Computed values

Calculations on SrSiTeO6 (P312) with r²SCAN yield a depth of the self-trapped hole's level of 2.27 eV and a hole self-trapping energy of 0.924 eV. With DD-RSH-CAM with spin-orbit coupling, we obtain for wurtzite ZnSe (P63mc) a calculated excess of the least direct gap over the band gap by DD-RSH-CAM of 0.00 eV. Calculations on La3HfBi5 (P63/mcm) with r²SCAN+rVV10 yield a net magnetic moment of 0.00 μB per atom. Calculations on monoclinic ZrCu2Te3 (C2/m, #12) with r²SCAN+rVV10 yield a formation energy of -0.60 eV per atom. With r²SCAN, we obtain for tetragonal Pd2Mg4La (P42/mnm, #136) a bulk modulus of 62 GPa. With the study of adsorption in HSE06+D4 (starting from r²SCAN's structures), we obtain for a (10-10)-oriented surface of trigonal NbAl3Sr3Si2O14 (P321, #150) an adsorption energy of CO by HSE06+D4 of -0.38 eV. With r²SCAN+U+rVV10, we obtain for tetragonal CuCaF4 (I4/mcm, #140) a shear modulus of 39 GPa and a Young's modulus of 102 GPa. With HSEsol, we obtain for tetragonal ordered Cd0.125Zn0.875SnAs2 (I-4, #82) a net magnetic moment of 0.00 μB per atom.